First-principles data

DFT-LDA gives WRuNi₂ (space group I-4m2) (remark: doubtful: it includes the strain energy of another functional's geometry) a formation energy from the elements of -0.05 eV/atom.
SCAN+rVV10 gives Hf3S2Se2Te2 (space group C2/m) a formation energy from the elements of -1.37 eV/atom.
GAM predicts that Ba₄SbP (space group P4/mmm) has a formation energy from the elements of -0.45 eV/atom.
DFT-LDA gives CsRbK₂ZnAs₂ (space group R3m) a formation energy from the elements of -0.44 eV/atom.
r2SCAN+rVV10 gives PdSiS₃ (space group C2/m) a formation energy from the elements of -0.69 eV/atom.
MACE-MPA-0 (machine-learned potential) gives antiperovskite La₃AlC a formation energy from the elements of -0.23 eV/atom.
r2SCAN meta-GGA predicts that KHBr₂ (space group R-3m) has a formation energy from the elements of -1.20 eV/atom.
MACE-MPA-0 (machine-learned potential) gives Zr₆In₃C₂As (space group Cm) a formation energy from the elements of -0.64 eV/atom.
MS2 gives Sn4Ge3Pb3 (space group R3m) (remark: doubtful: it includes the strain energy of another functional's geometry) a formation energy from the elements of 0.17 eV/atom.
r2SCAN meta-GGA gives CaSbNO₂ (space group Ima2) a formation energy from the elements of -1.50 eV/atom.
vdW-DF2 gives half-Heusler TiPdGe a formation energy from the elements of -0.45 eV/atom.
optB88-vdW gives CuZn2Ge (space group Pmm2) a formation energy from the elements of 0.13 eV/atom.
DFT-LDA gives TiMo3N4 (space group P-6m2) a formation energy from the elements of -1.13 eV/atom.
r2SCAN+SOC predicts that SrPd₂Pt₂Ag (space group Imm2) has a formation energy from the elements of -0.43 eV/atom.
PET-OMat-S (machine-learned potential) gives Sr₄Cu₂N (space group I4/mmm) a formation energy from the elements of -0.16 eV/atom.
r2SCAN meta-GGA predicts that FrGaO₂ (space group I-42d) has a formation energy from the elements of -1.92 eV/atom.